First-principles data

Calculations on the reaction [S]* + Hf(NEtMe)4 → NEtMe* + [S]Hf(NEtMe)3* (Hf(NEtMe)4 = tetrakis(ethylmethylamido)hafnium) at a full inhibitor layer of butanethiol (bound by BuSH → C4H9* + S* + ½ H2; 2.7 per nm²) on bare W(110) (1.48 nm² cell, gas at 10 Pa) with transition-state theory on r2SCAN+rVV10 (remark: not checked against measurements; an unconfirmed saddle; the product can fall back, so it assumes a further step that takes 1 s; with estimated vibrations) yield a log10 of the net rate per site in s⁻¹, ignoring competing reactions (150 °C) of -14.5, a log10 of the net rate per site in s⁻¹, ignoring competing reactions (250 °C) of -15.0 and a log10 of the net rate per site in s⁻¹, ignoring competing reactions (350 °C) of -15.9.
With transition-state theory on r2SCAN+rVV10, we obtain for the reaction N-H* + hexyne → N-(hexyne·H)* (hexyne = 3-hexyne) on AlN(0001) with three NH2 and one NH3 per four surface Al atoms (surface cell area 1.00 nm², p = 10 Pa) (remark: this method missed its lab check on sticking probabilities; a higher saddle may lie on the way; a lower path may exist; the polar slab has an unscreened field; the product can fall back, so it assumes a further step that takes 1 s) a log10 of the net rate per site in s⁻¹, ignoring competing reactions (150 °C) of -17.7, a log10 of the net rate per site in s⁻¹, ignoring competing reactions (250 °C) of -14.6, a log10 of the net rate per site in s⁻¹, ignoring competing reactions (350 °C) of -12.6 and a log10 of the net rate per site in s⁻¹, ignoring competing reactions (450 °C) of -12.5.